| formula | space group | system | theory | result |
|---|---|---|---|---|
| Mg6PdSb2 | P-62m | Mössbauer hyperfine parameters of 121Sb | DFT-r2SCAN | Sb IS vs. InSb 0.71 mm/s; quadrupole coupling eQV_zz at the Sb site 2.07 mm/s; EFG V_zz (Sb) -4.71 ×10²¹ V/m²; Sb-site field-gradient asymmetry parameter 0.00 |
| Pd3Sb | Pmmn | Mössbauer hyperfine parameters of 121Sb | DFT-r2SCAN | Sb IS vs. InSb 1.46 mm/s; quadrupole coupling eQV_zz at the Sb site -1.19 mm/s; EFG V_zz (Sb) 2.72 ×10²¹ V/m²; Sb-site field-gradient asymmetry parameter 0.87 |
| YSbTe | Pnma | Mössbauer hyperfine parameters of 121Sb | r2SCAN+rVV10 | Sb IS vs. InSb -1.16 mm/s; quadrupole coupling eQV_zz at the Sb site 16.85 mm/s; EFG V_zz (Sb) -38.4 ×10²¹ V/m²; Sb-site field-gradient asymmetry parameter 0.16 |
| Y12Co5Sb | Immm | Mössbauer hyperfine parameters of 121Sb | DFT-r2SCAN | Sb IS vs. InSb 1.56 mm/s; quadrupole coupling eQV_zz at the Sb site -1.38 mm/s; EFG V_zz (Sb) 3.15 ×10²¹ V/m²; Sb-site field-gradient asymmetry parameter 0.40 |
| Ca2Sc2Sb2P | I4/mmm | Mössbauer hyperfine parameters of 121Sb | r2SCAN+rVV10 | Sb IS vs. InSb 1.38 mm/s; quadrupole coupling eQV_zz at the Sb site 2.79 mm/s; EFG V_zz (Sb) -6.37 ×10²¹ V/m²; Sb-site field-gradient asymmetry parameter 0.00 |
| Ba6BiSb2I3 | C2/m | Mössbauer hyperfine parameters of 121Sb | r2SCAN+rVV10 | Sb IS vs. InSb 1.16 mm/s; quadrupole coupling eQV_zz at the Sb site -2.12 mm/s; EFG V_zz (Sb) 4.84 ×10²¹ V/m²; Sb-site field-gradient asymmetry parameter 0.05 |
| La3Cu3Sb4 | I-43d | Mössbauer hyperfine parameters of 121Sb | DFT-r2SCAN | Sb IS vs. InSb 0.96 mm/s; quadrupole coupling eQV_zz at the Sb site 8.27 mm/s; EFG V_zz (Sb) -18.9 ×10²¹ V/m²; Sb-site field-gradient asymmetry parameter 0.00 |
| Ba2Cu2SbO6 | C2/m | 121Sb Mössbauer spectrum | DFT-r2SCAN | Sb IS vs. InSb 7.40 mm/s; quadrupole coupling eQV_zz at the Sb site 0.93 mm/s; EFG V_zz (Sb) -2.13 ×10²¹ V/m²; Sb-site field-gradient asymmetry parameter 0.34 |
| Y4RuSb | C2/c | Mössbauer hyperfine parameters of 121Sb | DFT-r2SCAN | Sb IS vs. InSb 1.39 mm/s; quadrupole coupling eQV_zz at the Sb site -4.57 mm/s; EFG V_zz (Sb) 10.4 ×10²¹ V/m²; Sb-site field-gradient asymmetry parameter 0.16 |
| AgPdSbO4 | Imma | Mössbauer hyperfine parameters of 121Sb | DFT-r2SCAN | Sb IS vs. InSb 6.81 mm/s; quadrupole coupling eQV_zz at the Sb site 4.01 mm/s; EFG V_zz (Sb) -9.15 ×10²¹ V/m²; Sb-site field-gradient asymmetry parameter 0.34 |
| skutterudite EuFe4Sb12 | - | Mössbauer hyperfine parameters of 121Sb | DFT-r2SCAN | Sb IS vs. InSb -0.62 mm/s; quadrupole coupling eQV_zz at the Sb site 7.71 mm/s; EFG V_zz (Sb) -17.6 ×10²¹ V/m²; Sb-site field-gradient asymmetry parameter 0.40 |
| MnAl2Sb2(PO4)6 | R-3 | Mössbauer hyperfine parameters of 121Sb | DFT-r2SCAN | Sb IS vs. InSb 9.82 mm/s; quadrupole coupling eQV_zz at the Sb site -0.83 mm/s; EFG V_zz (Sb) 1.90 ×10²¹ V/m²; Sb-site field-gradient asymmetry parameter 0.00 |
| Ag2AuSb | P4/mmm | Mössbauer hyperfine parameters of 121Sb | DFT-r2SCAN | Sb IS vs. InSb -1.98 mm/s; quadrupole coupling eQV_zz at the Sb site 3.04 mm/s; EFG V_zz (Sb) -6.93 ×10²¹ V/m²; Sb-site field-gradient asymmetry parameter 0.00 |
| Fr2KSbI6 | Fm-3m | 121Sb Mössbauer spectrum | r2SCAN+rVV10 | Sb IS vs. InSb -8.75 mm/s; quadrupole coupling eQV_zz at the Sb site 0.00 mm/s |
| IrSbAs | P21/c | 121Sb Mössbauer spectrum | DFT-r2SCAN | Sb IS vs. InSb 0.17 mm/s; quadrupole coupling eQV_zz at the Sb site 9.72 mm/s; EFG V_zz (Sb) -22.2 ×10²¹ V/m²; Sb-site field-gradient asymmetry parameter 0.51 |
| K2BiSbS4 | P2/m | 121Sb Mössbauer spectrum | r2SCAN+rVV10 | Sb IS vs. InSb -9.19 mm/s; quadrupole coupling eQV_zz at the Sb site -0.48 mm/s; EFG V_zz (Sb) 1.10 ×10²¹ V/m²; Sb-site field-gradient asymmetry parameter 0.23 |
| NbFeSb | F-43m | 121Sb Mössbauer spectrum | DFT-r2SCAN | Sb IS vs. InSb 3.19 mm/s; quadrupole coupling eQV_zz at the Sb site 0.00 mm/s |
| Ag2SnSb | C2/m | Mössbauer hyperfine parameters of 121Sb | DFT-r2SCAN | Sb IS vs. InSb -2.12 mm/s; quadrupole coupling eQV_zz at the Sb site 7.61 mm/s; EFG V_zz (Sb) -17.4 ×10²¹ V/m²; Sb-site field-gradient asymmetry parameter 0.51 |
| La3SbO7 | Cmcm | Mössbauer hyperfine parameters of 121Sb | DFT-r2SCAN | Sb IS vs. InSb 7.90 mm/s; quadrupole coupling eQV_zz at the Sb site -5.03 mm/s; EFG V_zz (Sb) 11.5 ×10²¹ V/m²; Sb-site field-gradient asymmetry parameter 0.07 |
| Au8In2Sb | C2/m | Mössbauer hyperfine parameters of 121Sb | DFT-r2SCAN | Sb IS vs. InSb -1.76 mm/s; quadrupole coupling eQV_zz at the Sb site 6.36 mm/s; EFG V_zz (Sb) -14.5 ×10²¹ V/m²; Sb-site field-gradient asymmetry parameter 0.52 |
| Sc2MgCSb | P4/mmm | Mössbauer hyperfine parameters of 121Sb | DFT-r2SCAN | Sb IS vs. InSb 1.74 mm/s; quadrupole coupling eQV_zz at the Sb site 2.31 mm/s; EFG V_zz (Sb) -5.27 ×10²¹ V/m²; Sb-site field-gradient asymmetry parameter 0.00 |
| ScSb3Te6 | R-3m | 121Sb Mössbauer spectrum | r2SCAN+rVV10 | Sb IS vs. InSb -6.05 mm/s; quadrupole coupling eQV_zz at the Sb site 1.17 mm/s; EFG V_zz (Sb) -2.68 ×10²¹ V/m²; Sb-site field-gradient asymmetry parameter 0.86 |
| Hf5Ga2Sb | I4/mcm | Mössbauer hyperfine parameters of 121Sb | DFT-r2SCAN | Sb IS vs. InSb 2.63 mm/s; quadrupole coupling eQV_zz at the Sb site -1.49 mm/s; EFG V_zz (Sb) 3.40 ×10²¹ V/m²; Sb-site field-gradient asymmetry parameter 0.00 |
| Hf5Ru6Sb | Immm | Mössbauer hyperfine parameters of 121Sb | DFT-r2SCAN | Sb IS vs. InSb 3.38 mm/s; quadrupole coupling eQV_zz at the Sb site -0.96 mm/s; EFG V_zz (Sb) 2.19 ×10²¹ V/m²; Sb-site field-gradient asymmetry parameter 0.16 |